Calculated properties

Crystal; Space group; System; Method; Remark; Result
reaction Ti(CH3)2Cp2(g) + 2 SiH3CH3(g) → TiSi2(s) + 2 CpH(g) + 4 CH4(g); -; -; ωB97M-V with measured sublimation enthalpies and rev-vdW-DF2's formation energy of the solid; this method missed its lab check; reaction enthalpy at 298 K -2.22 eV
CuCl bulk; F-43m; etch reaction CuCl(s) + PEt3(g) → CuCl(PEt3)(g); rev-vdW-DF2//r²SCAN+rVV10; only r2SCAN+rVV10 has a lab check's verdict; overall reaction energy per atom removed -0.26 eV
Si2H6* → SiH3SiH2* + H* step on the (111) facet of Rh precovered with 1.3 hfac per nm²; -; 1.57 nm² cell, hfac: hexafluoroacetylacetonate; rev-vdW-DF2; "not checked against measurements; it may split as it lands"; reaction energy (each species adsorbed separately) -3.04 eV
hydroxylated m-HfO2(-111) surface (OH coverage: 2.3 nm⁻² terminal, 2.3 nm⁻² bridging); -; band of the Hf-O stretch of OH bonded to two Hf (one mode per cell) at the reacting site before the step O-H* + O-MoO2Cl* → (O)2MoO2* + HCl (earlier: MoO2Cl2 binds at O-H and loses Cl as HCl), 1.3 nm² cell; r²SCAN+rVV10; other bonds also changed, which the equation doesn't show; "mean length of the stretching bonds 2.094 Å; Cartesian force constant between the bond's two atoms (along the bond) 7.5 eV/Å²"
bare (10-10) surface of AlN; -; ordered monolayer of the alcohol C4H10O (R-OH → RO* + H*, R = butyl, H* on a surface anion), 3.24 molecules per nm², 1 per cell; optB88-vdW on rev-vdW-DF2 geometries; "this kind of calculation missed its lab check; such changes were mostly too negative"; change in work function on coating (the step in the vacuum level, with no band bending) -0.34 eV
ordered Mg0.5Zn0.5Se; No. 115; indium replacing magnesium, an ordered alloy, with the pure elements as reservoirs; HSE06; "a lower state may be missing; not checked against measurements"; "formation energy with Fermi level in mid gap 1.39 eV; most stable charge with Fermi level in mid gap 1 e; formation energy with Fermi level at valence band top (charge +1) -0.08 eV"
(2×1)-reconstructed Si0.5Ge0.5(100) surface with each dimer atom terminated by one fluorine atom; -; "etch step (*Si)2SiF2 + F2(g) → (*Si)SiF3 + *SiF (F2 breaking the Si-Si back bond; once the site has reacted with 1 F2), at the Si that starts bonded to F at 1.59, F at 1.59, Si at 2.33 and Si at 2.34 Å, whose 2.34 Å bond breaks, 1.22 nm² cell"; rev-vdW-DF2//r²SCAN+rVV10; "not checked against measurements; one random arrangement of the alloy"; "adsorption energy before reaction (negative if bound) -0.14 eV; reaction energy (from the separated reactants to the product) -7.21 eV; reaction energy (from the separated reactants to the product, at the best site found) -7.34 eV"
F-43m phase of GaAs with Sn-for-As substitution at 6.25% of the As positions (doping level 1.4×10²¹ cm⁻³); -; periodic array of neutral dopants, at the undoped r2SCAN lattice, no spin-orbit coupling; LAK on r²SCAN geometries; the same calculation in HSE06 missed its lab check; calculated change in the band gap on doping (between the host-like band edges) -0.235 eV